DFT results

formula  space group  case  method  remark  result
antipolar o-ZrO2 (Pbca) doped with 6.25 cat.% Sc and with F on 3.12% of the anion sites  -  zero external stress, random alloy modelled by one Zr30Sc2O62F2 SQS  LDA  not checked against measurements  relative energy with respect to the ferroelectric Pca2_1 phase -12.1 meV per formula unit
SiO2 (amorphous, surface OH: 4.1 nm⁻²)  -  band of the antisymmetric C-H stretch of CH3 bonded to N (the higher in wavenumber of 2 such; one mode per cell) at the reacting site before the step O-H* + O-SiMe2(NMe2)* → (O)2SiMe2* + HNMe2 (earlier: SiMe2(NMe2)2 binds at O-H and loses NMe2 as HNMe2), cell area 1.5 nm²  r2SCAN+rVV10  not checked against measurements; one small patch, and a learned potential made the glass  out-of-plane IR intensity per cell 1.4 km/mol
alpha-Al2O3  R-3c  interstitial Fe, charge -1, spin 1/2, about C1 symmetry, nucleus: Al with 4 O at 1.78 to 2.20 Å and 1 Fe at 2.14 Å, 2.14 Å from the atom with the most spin  r2SCAN on HSE06 geometries  this charge is never the stable one  quadrupole coupling constant C_Q(²⁷Al) -19.0 MHz; N↑ − N↓ in the atom's Voronoi cell -0.065 electrons
polar Pca2_1 Hf0.5Zr0.5O2(001) slab between the (110) faces of two molybdenum electrodes shorted together  -  8 cation planes thick, ordered alloy, bcc Mo strained to fit the film, abrupt single-domain model, polarization counted from cubic fluorite, with 1/2 O removed for each outermost cation at its top interface, polarized toward the top interface, at the interface that the polarization points toward  r2SCAN+rVV10  not checked against measurements; the film reconstructed here  interfacial Hf–Mo contact density (Hf in the film, Mo in the electrode) 13.9 per nm²; shortest distance from a film hafnium atom to an electrode molybdenum atom 2.85 Å; mean contact distance between the film's hafnium and the electrode's molybdenum atoms 3.19 Å